Calculated properties

RaSrLaBiO6 (space group P-1) by r²SCAN -> Bi 6p PDOS per atom integrated over occupied states 1.1, bismuth 6p band centre (filled states only, valence band top at zero) -3.25 eV, O 2p PDOS per atom integrated over occupied states 5.0, oxygen 2p band centre (filled states only, valence band top at zero) -1.22 eV
YCoGe (space group P4/nmm) by r²SCAN -> Ge 4p PDOS per atom integrated over occupied states 3.3, band center ε_4p − E_F of occupied Ge states -3.00 eV